Compound, Space group, System, Functional, Remark, Result
K2RhF6, -, "(10-10) film, about 10 Å thick, with Na for the outermost K", AM05, -, largest spin moment on one atom 0.641 μB
Al₆NbTi (010) surface, "C2/m, No. 12", slab thickness = 9.6 Å, r²SCAN, -, work function 4.41 eV
Ti3MoCN, Imm2, "(010) surface, 8.4 Å film", PBE+rVV10L, doubtful: it includes the strain energy of another functional's geometry, surface energy 2.24 J/m2
TiSTe, -, "substitutional arsenic on the tellurium site in a sheet, site fraction 1/12", GGA-PBEsol, doubtful, substitution energy 0.72 eV
A15 Mo₃Ge, -, "substitutional gallium on the germanium site, 12.5% Ga-doped", r²SCAN, -, density of states within about 0.4 eV of the Fermi level 0.478 states/eV per atom
half-Heusler ScAuSn, F-43m, "(110) surface, 6.9 Å film", r²SCAN, -, surface energy 1.44 J/m2
MnMgGe, -, "(001) slab, with a thickness of about 13 Å", DFT-LDA, -, net moment 0.60 μB/atom
hP12-WB2, P63/mmc, "neutral O interstitial, 48-atom cell", GGA-PBE, -, largest shift of a host atom 0.340 Å